Computed values

r²SCAN run on cubic tungstia (remark: without LO-TO splitting) finished: highest phonon wavenumber at q = 0 (without LO–TO splitting) = 589 cm^-1
PET-OMat-S (machine-learned potential) run on MoPb2 in No. 180 (remark: without LO-TO splitting) finished: highest phonon wavenumber at q = 0 (without LO–TO splitting) = 146 cm^-1
SevenNet-0 (machine-learned potential) run on fluorite-type cobalt disilicide in No. 225, +1% uniaxial strain along [111] (remark: without LO-TO splitting) finished: highest phonon wavenumber at q = 0 (without LO–TO splitting) = 322 cm^-1
revPBE run on B2 AuCd, +2.4% biaxial strain in the (001) plane (remark: without LO-TO splitting) finished: highest phonon wavenumber at q = 0 (without LO–TO splitting) = 119 cm^-1